orthorhombic AlGaNAs (Pmm2), -2% uniaxial strain along [001]; PET-OMAD-S (machine-learned potential); volume 15.9 A^3/atom
monoclinic Ta$_{3}$MoO$_{8}$ (Cm), at 6 GPa; r2SCAN meta-GGA; volume 12.9 A^3/atom
rhombohedral Nb$_{2}$LiRbO$_{6}$ (R32), on the lattice of KLiNb2O6; DFT (PBEsol); direction-averaged hole mass m$_{h}$ (harmonic mean) 1.880 m_e
monoclinic Sn$_{3}$BaO$_{4}$ (Cm), at 2 GPa; DFT (PBEsol); effective mass of electrons 0.39 m_e
NaCa2LaTi4O12 (P-42m); DFT (PBE); effective mass of electrons 0.69 m_e
tetragonal ZrOTe (I-4m2); RPBE (remark: doubtful: it includes the strain energy of another functional's geometry); formation energy per atom -1.02 eV atom⁻¹
monoclinic InYSc$_{4}$N$_{6}$ (C2/m); PET-MAD-S 1.6 (machine-learned potential); modulus of rigidity (Hill average) 129.6 GPa; Hill Young's modulus E$_{H}$ 314.1 GPa; Poisson's ratio (Hill) 0.212; polycrystalline longitudinal sound velocity 8.152 km/s; transverse sound velocity v$_{t}$ of the polycrystalline aggregate 4.929 km/s; Debye temperature Θ$_{D}$ from the average sound velocity 706.0 K
tetragonal Sn$_{2}$HfBa$_{3}$O$_{9}$ (P4/mmm); DFT (PBEsol); volume 14.1 A^3/atom